Simulation summary

[HSE] β-Si3N4 (P63/m), Hg on Si's site, charge +1, spin 3/2, about C1 symmetry, nucleus: Si with 4 N at 1.71 to 1.74 Å, 3.66 Å from the atom with the most spin (remark: the ground state is unsure; the isotropic part lacks core polarization): Fermi-contact hyperfine coupling a for silicon-29 = 8.94 MHz, anisotropic HF interaction constant b for ²⁹Si (defined by A∥ = a + 2b) = 0.16 MHz
[DD-PBE0 on HSE06 geometries] 4H-carborundum (P63mc, No. 186), nearest-neighbor V_Si–S_C pair, 4H polytype, charge 0, spin 1, on the hexagonal site of C and the hexagonal site of Si, about Cs symmetry, nucleus: Si with 4 C at 1.82 to 1.92 Å, 3.69 Å from the atom with the most spin, mean of 2 alike (remark: the isotropic part lacks core polarization): Fermi-contact hyperfine coupling a for silicon-29 = 9.48 MHz, anisotropic HF interaction constant b for ²⁹Si (defined by A∥ = a + 2b) = -0.49 MHz
[PBEsol on HSE06 geometries] diamond cubic elemental silicon, nearest-neighbor Na_i–Pt_Si pair, charge 0, spin 1/2, about C1 symmetry, nucleus: Si with 1 Pt at 2.32 Å and 3 Si at 2.33 to 2.38 Å, 2.32 Å from the atom with the most spin (remark: the ground state is unsure; the isotropic part lacks core polarization): Fermi-contact hyperfine coupling a for silicon-29 = -33.1 MHz, anisotropic HF interaction constant b for ²⁹Si (defined by A∥ = a + 2b) = -9.03 MHz
[r2SCAN on HSE06 geometries] disilicon dinitride oxide (Si2N2O) (Cmc21, No. 36), nearest-neighbor B_Si–Al_Si pair, charge 0, spin 1, about C1 symmetry, nucleus: Si with 1 O at 1.62 Å and 3 N at 1.70 to 1.77 Å, 1.77 Å from the atom with the most spin (remark: the isotropic part lacks core polarization): Fermi-contact hyperfine coupling a for silicon-29 = 14.4 MHz, anisotropic HF interaction constant b for ²⁹Si (defined by A∥ = a + 2b) = 0.12 MHz
[r2SCAN on HSE06 geometries] alpha-quartz silicon(IV) oxide (P3221, No. 154), nearest-neighbor H_i–S_O pair, charge 0, spin 1/2, about C1 symmetry, nucleus: Si with 3 O at 1.60 to 1.61 Å and 1 S at 2.08 Å, 2.91 Å from the atom with the most spin (remark: this charge is never the stable one; the isotropic part lacks core polarization): Fermi-contact hyperfine coupling a for silicon-29 = -7.72 MHz, anisotropic HF interaction constant b for ²⁹Si (defined by A∥ = a + 2b) = -1.87 MHz